transition-state theory on optB88-vdW//r2SCAN+rVV10 predicts that tetrakis(dimethylamido)zirconium adsorbed on TiN(111) covered by a complete O layer continuing the N sublattice, with H on one third of the O atoms (slab cell with a surface area of 0.93 nm²) (remark: not checked against measurements; a lower, reacted state exists) has an activation energy of non-dissociative desorption at 250 °C (Arrhenius) of 0.68 eV, a log10 k_des (k_des in s⁻¹) for desorption of the intact molecule at 150 °C of 10.2, a log10 k_des (k_des in s⁻¹) for desorption of the intact molecule at 250 °C of 11.8 and a log10 k_des (k_des in s⁻¹) for desorption of the intact molecule at 350 °C of 12.8.
transition-state theory on r2SCAN+rVV10 predicts that MoCl5 adsorbed on a full inhibitor layer of trimethoxy(propyl)silane (bound by Si(nPr)(OMe)3 → SiC6H15O3* + ½ H2; 1.9 per nm²), less one molecule per cell, on clean ruthenium (0001) surface (slab cell with a surface area of 1.57 nm²) (remark: not checked against measurements; with estimated vibrations) has an activation energy of non-dissociative desorption at 400 °C (Arrhenius) of 6.16 eV, a log10(A_des / s⁻¹) for molecular desorption at 400 °C of 18.6, a log10 k_des (k_des in s⁻¹) for desorption of the intact molecule at 250 °C of -40.8, a log10 k_des (k_des in s⁻¹) for desorption of the intact molecule at 400 °C of -27.5 and a log10 k_des (k_des in s⁻¹) for desorption of the intact molecule at 550 °C of -19.1.
transition-state theory on rev-vdW-DF2//r2SCAN+rVV10 gives BCl3 adsorbed on amorphous SiO2 with 4.1 OH per 100 Å² of surface (slab cell with a surface area of 1.45 nm²) (remark: not checked against measurements; one patch of a glass that a learned potential made; the slab has a lower form) an activation energy of non-dissociative desorption at 250 °C (Arrhenius) of 0.66 eV, a log10 k_des (k_des in s⁻¹) for desorption of the intact molecule at 150 °C of 9.4, a log10 k_des (k_des in s⁻¹) for desorption of the intact molecule at 250 °C of 11.0, a log10 k_des (k_des in s⁻¹) for desorption of the intact molecule at 350 °C of 12.0 and a log10 k_des (k_des in s⁻¹) for desorption of the intact molecule at 450 °C of 12.7.
transition-state theory on r2SCAN+rVV10 gives Mo(CO)6 adsorbed on a full inhibitor layer of ethanethiol (bound by EtSH → C2H5S* + ½ H2; 6.1 per nm²), less one molecule per cell, on clean tungsten (110) surface (slab cell with a surface area of 1.48 nm²) (remark: not checked against measurements; with estimated vibrations) an activation energy of non-dissociative desorption at 250 °C (Arrhenius) of 0.37 eV, a log10(A_des / s⁻¹) for molecular desorption at 250 °C of 16.4, a log10 k_des (k_des in s⁻¹) for desorption of the intact molecule at 150 °C of 12.0 and a log10 k_des (k_des in s⁻¹) for desorption of the intact molecule at 250 °C of 12.8.
transition-state theory on r2SCAN+rVV10 gives (cyclopentadienyl)tris(dimethylamido)hafnium adsorbed on a full inhibitor layer of methanesulfonic acid (bound by MeSO3H + NH2* → CH3SO3* + NH3; 3.4 per nm²), less one molecule per cell, on amorphous Si3N4, surface groups: 4.3 NH2/nm² + 4.3 NH/nm² (slab cell with a surface area of 1.16 nm²) (remark: not checked against measurements; one patch of a glass that a learned potential made; the slab has a lower form; with estimated vibrations) an activation energy of non-dissociative desorption at 250 °C (Arrhenius) of 0.85 eV, a log10(A_des / s⁻¹) for molecular desorption at 250 °C of 19.1, a log10 k_des (k_des in s⁻¹) for desorption of the intact molecule at 150 °C of 8.9, a log10 k_des (k_des in s⁻¹) for desorption of the intact molecule at 250 °C of 10.9 and a log10 k_des (k_des in s⁻¹) for desorption of the intact molecule at 350 °C of 12.2.